Computed values

| Crystal | Symmetry | Functional | Remark | Result |
|---|---|---|---|---|
| NbRhPt4 | C2/m | r2SCAN meta-GGA | - | 44 component of the elastic stiffness tensor in Voigt notation 102 GPa; 55 component of the elastic stiffness tensor in Voigt notation 92.3 GPa; 66 component of the elastic stiffness tensor in Voigt notation 111 GPa; 15 component of the elastic stiffness tensor in Voigt notation 26.0 GPa; 25 component of the elastic stiffness tensor in Voigt notation -34.7 GPa; 35 component of the elastic stiffness tensor in Voigt notation 2.0 GPa |
| YAgSeS | R-3m | r2SCAN meta-GGA | - | 11 component of the elastic stiffness tensor in Voigt notation 89.4 GPa; 12 component of the elastic stiffness tensor in Voigt notation 63.6 GPa; 13 component of the elastic stiffness tensor in Voigt notation 51.5 GPa; 33 component of the elastic stiffness tensor in Voigt notation 94.4 GPa; 44 component of the elastic stiffness tensor in Voigt notation 26.2 GPa; 14 component of the elastic stiffness tensor in Voigt notation -5.6 GPa |
| V6RhSi | Pm-3 | r2SCAN meta-GGA | - | 11 component of the elastic stiffness tensor in Voigt notation 381 GPa; 12 component of the elastic stiffness tensor in Voigt notation 137 GPa; 44 component of the elastic stiffness tensor in Voigt notation 93.9 GPa |
| CaLa2HfO6 | R3 | r2SCAN meta-GGA | - | 15 component of the elastic stiffness tensor in Voigt notation 6.5 GPa |
| La3Ir4Ge4 | Immm | r2SCAN meta-GGA | - | 44 component of the elastic stiffness tensor in Voigt notation 44.6 GPa; 55 component of the elastic stiffness tensor in Voigt notation 46.1 GPa; 66 component of the elastic stiffness tensor in Voigt notation 66.5 GPa |
| Zr2AgAu2 | P4/mbm | r2SCAN meta-GGA | - | 11 component of the elastic stiffness tensor in Voigt notation 188 GPa; 12 component of the elastic stiffness tensor in Voigt notation 112 GPa; 13 component of the elastic stiffness tensor in Voigt notation 112 GPa; 33 component of the elastic stiffness tensor in Voigt notation 183 GPa; 44 component of the elastic stiffness tensor in Voigt notation 57.6 GPa; 66 component of the elastic stiffness tensor in Voigt notation 67.3 GPa |
| Mg2Pt2Al3 | C2/m | r2SCAN meta-GGA | - | 46 component of the elastic stiffness tensor in Voigt notation 4.0 GPa |
| C6H3N2SBr | P-1 | r²SCAN+rVV10 | - | 45 component of the elastic stiffness tensor in Voigt notation 1.9 GPa; 46 component of the elastic stiffness tensor in Voigt notation -1.7 GPa; 56 component of the elastic stiffness tensor in Voigt notation -1.2 GPa |
| Y2AgAl | P4/mmm | r2SCAN meta-GGA | - | 11 component of the elastic stiffness tensor in Voigt notation 98.0 GPa; 12 component of the elastic stiffness tensor in Voigt notation 45.2 GPa; 13 component of the elastic stiffness tensor in Voigt notation 57.3 GPa; 33 component of the elastic stiffness tensor in Voigt notation 106 GPa; 44 component of the elastic stiffness tensor in Voigt notation 48.1 GPa; 66 component of the elastic stiffness tensor in Voigt notation 47.8 GPa |
| MgZr6N | P-1 | r2SCAN meta-GGA | - | 24 component of the elastic stiffness tensor in Voigt notation -16.5 GPa; 25 component of the elastic stiffness tensor in Voigt notation -2.3 GPa; 26 component of the elastic stiffness tensor in Voigt notation -8.8 GPa; 34 component of the elastic stiffness tensor in Voigt notation -4.7 GPa; 35 component of the elastic stiffness tensor in Voigt notation -1.7 GPa; 36 component of the elastic stiffness tensor in Voigt notation 11.5 GPa |
| Ca3FeN3 | Cmcm | r2SCAN meta-GGA | - | 11 component of the elastic stiffness tensor in Voigt notation 173 GPa; 12 component of the elastic stiffness tensor in Voigt notation 54.1 GPa; 13 component of the elastic stiffness tensor in Voigt notation 51.3 GPa; 22 component of the elastic stiffness tensor in Voigt notation 179 GPa; 23 component of the elastic stiffness tensor in Voigt notation 44.0 GPa; 33 component of the elastic stiffness tensor in Voigt notation 195 GPa |
| C7H10FN3O3S | P-1 | r²SCAN+rVV10 | - | 11 component of the elastic stiffness tensor in Voigt notation 26.3 GPa; 12 component of the elastic stiffness tensor in Voigt notation 21.4 GPa; 13 component of the elastic stiffness tensor in Voigt notation 6.2 GPa; 22 component of the elastic stiffness tensor in Voigt notation 38.4 GPa; 23 component of the elastic stiffness tensor in Voigt notation 7.6 GPa; 33 component of the elastic stiffness tensor in Voigt notation 19.9 GPa |
| ErNi2Ge2 | I4/mmm | r2SCAN meta-GGA | - | 11 component of the elastic stiffness tensor in Voigt notation 217 GPa; 12 component of the elastic stiffness tensor in Voigt notation 72.1 GPa; 13 component of the elastic stiffness tensor in Voigt notation 105 GPa; 33 component of the elastic stiffness tensor in Voigt notation 208 GPa; 44 component of the elastic stiffness tensor in Voigt notation 56.0 GPa; 66 component of the elastic stiffness tensor in Voigt notation 39.6 GPa |
| Ni2RuRh | I-4m2 | r2SCAN meta-GGA | - | 11 component of the elastic stiffness tensor in Voigt notation 375 GPa; 12 component of the elastic stiffness tensor in Voigt notation 235 GPa; 13 component of the elastic stiffness tensor in Voigt notation 203 GPa; 33 component of the elastic stiffness tensor in Voigt notation 424 GPa; 44 component of the elastic stiffness tensor in Voigt notation 174 GPa; 66 component of the elastic stiffness tensor in Voigt notation 194 GPa |
| Ni4B2S6O25 | P-3 | r²SCAN+U | - | 15 component of the elastic stiffness tensor in Voigt notation 0.3 GPa |
| RhPd4 | R-3m | r2SCAN meta-GGA | - | 11 component of the elastic stiffness tensor in Voigt notation 310 GPa; 12 component of the elastic stiffness tensor in Voigt notation 142 GPa; 13 component of the elastic stiffness tensor in Voigt notation 120 GPa; 33 component of the elastic stiffness tensor in Voigt notation 324 GPa; 44 component of the elastic stiffness tensor in Voigt notation 60.4 GPa; 14 component of the elastic stiffness tensor in Voigt notation -28.6 GPa |
| InCr5S8 | P1 | r2SCAN meta-GGA | - | 44 component of the elastic stiffness tensor in Voigt notation 39.3 GPa; 55 component of the elastic stiffness tensor in Voigt notation 46.2 GPa; 66 component of the elastic stiffness tensor in Voigt notation 33.5 GPa; 14 component of the elastic stiffness tensor in Voigt notation -8.1 GPa; 15 component of the elastic stiffness tensor in Voigt notation -0.7 GPa; 16 component of the elastic stiffness tensor in Voigt notation 1.2 GPa |
| Y6Zn5Sn | Immm | r2SCAN meta-GGA | - | 11 component of the elastic stiffness tensor in Voigt notation 127 GPa; 12 component of the elastic stiffness tensor in Voigt notation 50.6 GPa; 13 component of the elastic stiffness tensor in Voigt notation 23.8 GPa; 22 component of the elastic stiffness tensor in Voigt notation 102 GPa; 23 component of the elastic stiffness tensor in Voigt notation 46.4 GPa; 33 component of the elastic stiffness tensor in Voigt notation 121 GPa |
| Sr2Ca(BO3)2 | C2/m | r2SCAN meta-GGA | - | 44 component of the elastic stiffness tensor in Voigt notation 23.0 GPa; 55 component of the elastic stiffness tensor in Voigt notation 54.2 GPa; 66 component of the elastic stiffness tensor in Voigt notation 47.4 GPa; 15 component of the elastic stiffness tensor in Voigt notation 31.3 GPa; 25 component of the elastic stiffness tensor in Voigt notation -5.1 GPa; 35 component of the elastic stiffness tensor in Voigt notation -3.9 GPa |
| YPdSn2 | P4/nmm | r2SCAN meta-GGA | - | 11 component of the elastic stiffness tensor in Voigt notation 123 GPa; 12 component of the elastic stiffness tensor in Voigt notation 55.8 GPa; 13 component of the elastic stiffness tensor in Voigt notation 62.9 GPa; 33 component of the elastic stiffness tensor in Voigt notation 194 GPa; 44 component of the elastic stiffness tensor in Voigt notation 15.5 GPa; 66 component of the elastic stiffness tensor in Voigt notation 44.7 GPa |
| NbVAl6 | P4/mmm | r2SCAN meta-GGA | - | 11 component of the elastic stiffness tensor in Voigt notation 256 GPa; 12 component of the elastic stiffness tensor in Voigt notation 100 GPa; 13 component of the elastic stiffness tensor in Voigt notation 52.2 GPa; 33 component of the elastic stiffness tensor in Voigt notation 287 GPa; 44 component of the elastic stiffness tensor in Voigt notation 115 GPa; 66 component of the elastic stiffness tensor in Voigt notation 148 GPa |
| MgMnV(PO4)2F2 | P-1 | r²SCAN+U | - | 45 component of the elastic stiffness tensor in Voigt notation 2.4 GPa; 46 component of the elastic stiffness tensor in Voigt notation 9.2 GPa; 56 component of the elastic stiffness tensor in Voigt notation 3.9 GPa |
| CuFe2V3O12 | P-1 | r²SCAN+U | - | 45 component of the elastic stiffness tensor in Voigt notation -1.6 GPa; 46 component of the elastic stiffness tensor in Voigt notation -3.5 GPa; 56 component of the elastic stiffness tensor in Voigt notation 4.2 GPa |
| Sr3MgTa2O9 | P-3m1 | r2SCAN meta-GGA | - | 11 component of the elastic stiffness tensor in Voigt notation 282 GPa; 12 component of the elastic stiffness tensor in Voigt notation 91.0 GPa; 13 component of the elastic stiffness tensor in Voigt notation 90.4 GPa; 33 component of the elastic stiffness tensor in Voigt notation 288 GPa; 44 component of the elastic stiffness tensor in Voigt notation 92.2 GPa; 14 component of the elastic stiffness tensor in Voigt notation 1.9 GPa |
| Y2Pd9In | P4/mmm | r2SCAN meta-GGA | - | 11 component of the elastic stiffness tensor in Voigt notation 182 GPa; 12 component of the elastic stiffness tensor in Voigt notation 123 GPa; 13 component of the elastic stiffness tensor in Voigt notation 124 GPa; 33 component of the elastic stiffness tensor in Voigt notation 184 GPa; 44 component of the elastic stiffness tensor in Voigt notation 74.1 GPa; 66 component of the elastic stiffness tensor in Voigt notation 68.4 GPa |
| ZrVCr | Imma | r2SCAN meta-GGA | - | 44 component of the elastic stiffness tensor in Voigt notation 40.5 GPa; 55 component of the elastic stiffness tensor in Voigt notation 19.2 GPa; 66 component of the elastic stiffness tensor in Voigt notation 14.7 GPa |
| NbZn16 | Cmcm | r2SCAN meta-GGA | - | 44 component of the elastic stiffness tensor in Voigt notation 52.0 GPa; 55 component of the elastic stiffness tensor in Voigt notation 63.5 GPa; 66 component of the elastic stiffness tensor in Voigt notation 36.1 GPa |
| Ba3Pt | Cmmm | r²SCAN+rVV10 | elastically unstable | 44 component of the elastic stiffness tensor in Voigt notation -6.6 GPa; 55 component of the elastic stiffness tensor in Voigt notation 5.8 GPa; 66 component of the elastic stiffness tensor in Voigt notation 11.7 GPa |
| Y6PdS4 | Cmcm | r2SCAN meta-GGA | - | 44 component of the elastic stiffness tensor in Voigt notation 38.8 GPa; 55 component of the elastic stiffness tensor in Voigt notation 44.1 GPa; 66 component of the elastic stiffness tensor in Voigt notation 65.9 GPa |
| CsCu2Sc3Te6 | C2/m | r²SCAN+rVV10 | - | 44 component of the elastic stiffness tensor in Voigt notation 19.8 GPa; 55 component of the elastic stiffness tensor in Voigt notation 23.2 GPa; 66 component of the elastic stiffness tensor in Voigt notation 25.1 GPa; 15 component of the elastic stiffness tensor in Voigt notation 2.6 GPa; 25 component of the elastic stiffness tensor in Voigt notation 2.5 GPa; 35 component of the elastic stiffness tensor in Voigt notation -1.5 GPa |
| VTeSe | C2/m | r²SCAN+rVV10 | - | 44 component of the elastic stiffness tensor in Voigt notation 42.0 GPa; 55 component of the elastic stiffness tensor in Voigt notation 10.9 GPa; 66 component of the elastic stiffness tensor in Voigt notation 7.6 GPa; 15 component of the elastic stiffness tensor in Voigt notation -1.1 GPa; 25 component of the elastic stiffness tensor in Voigt notation 0.7 GPa; 35 component of the elastic stiffness tensor in Voigt notation -11.4 GPa |
| Na2S4O6·2H2O | C2 | r2SCAN meta-GGA | - | 46 component of the elastic stiffness tensor in Voigt notation 0.6 GPa |